Computed values

ZnO (hexagonal, P63mc) with 2.78% Nb occupancy on the Zn site (1.2×10²¹ cm⁻³), periodic array of neutral dopants, at the undoped r2SCAN lattice, site symmetry m, no spin-orbit coupling
functional: TASK on r2SCAN geometries
remark: not checked against measurements; another form is close in energy, and other methods may prefer it
Fermi-surface spectral weight of the unfolded band: 82 %
Nb contribution to the band at the Fermi level: 10 %
Fermi-surface band character from the original atom on the dopant site, before substitution: 1.2 %

hydroxylated α-cristobalite SiO2(101) (4.9 OH/nm², single silanols), etch step (*O)3Si(OH) + H3PO4(g) → (*O)2Si(OH)(OPO(OH)2) + *OH (H3PO4 breaking the Si-O back bond), 1.63 nm² slab model
functional: RPBE//r2SCAN+rVV10
remark: not checked against measurements
energy of adsorption before reaction (negative = favourable): -0.62 eV
product energy relative to the separated reactants: 1.15 eV
ΔEr for the best of the sites examined (separated reactants to product): 0.08 eV

monoclinic HfO2 of space group P21/c doped with Al (12.5% of cation sites) and Ce (6.25% of cation sites), compensated by vacancies on 3.12% of O sites, zero stress, one Hf26Al4Ce2O62 special quasirandom structure (SQS)
functional: HSE06
mean static relative permittivity at constant strain: 18.0
smallest principal component of the clamped static dielectric tensor: 15.9
median principal value of the static relative permittivity tensor, constant strain: 18.1
greatest principal value of the static relative permittivity tensor at zero strain change: 20.1

non-crystalline In–Ga–Zn oxide with [In]:[Ga]:[Zn] = 5:1:6, O atom (bonded to 3 In and 1 Zn; 2.65 Å from the defect) at an O vacancy (charge 0; the missing O was bonded to 1 In and 3 Zn; nearest metals In at 1.5 Å, Zn at 1.5 Å, Zn at 2.4 Å, Zn at 2.9 Å and In at 3.5 Å)
functional: LAK on r2SCAN geometries
remark: such values missed their lab check; a learned potential made the glass; it may ionize in a larger cell; the sign means little, as η is near 1
¹⁷O quadrupolar coupling constant C_Q: -1.52 MHz

gaseous PdOF⁺, triplet, cation of: fluorooxopalladium
functional: r2SCAN-D4//ωB97X-D3(BJ)
remark: the singlet is spin-contaminated, so the true gap is probably about twice this
singlet–triplet splitting ΔEST (singlet minus triplet, no ZPE): 0.37 eV

sinoite (disilicon dinitride oxide), Al_Si–H_i center, charge -1, spin 1/2, about C1 symmetry, nucleus: N with 2 Si at 1.68 Å and 1 Al at 1.84 Å, 2.46 Å from the atom with the most spin
functional: PBEsol on HSE06 geometries
remark: this charge is never the stable one; the sign means little, as η is near 1
¹⁴N NQCC: -1.29 MHz

aminated (001) surface of monoclinic HfO2 with 3.8 bridging NH2 and 3.8 bridging OH groups per nm², C atom (in C3H9Si; bonded to 3 H and Si; one of 3 alike) of reacted SiMe3Cl (split into C3H9Si (on N) and Cl (on Hf)), adsorption density 0.95 nm⁻²
functional: r2SCAN on r2SCAN+rVV10 geometries
remark: the surface is metastable, as it has a lower form; other products may be lower
atoms-in-molecules (AIM) charge on C in the ground state: -0.77 e
Bader charge of C with the core hole (hole charge included): -1.36 e
gain in QTAIM electron population of the adsorbate due to the core hole (exaggerates the charge transfer): 0.11
range of initial-state C 1s core-level shifts among like atoms (max − min): 0.07 eV

decomposition of the SiH adsorbate to H and Si adatoms on silicon-terminated tetragonal MoSi2(112)
functional: rev-vdW-DF2
remark: this method missed its lab check; the surface itself rearranges; the saddle is mainly another motion than the bond's breaking
reaction barrier measured from the adsorbed reactant: 0.44 eV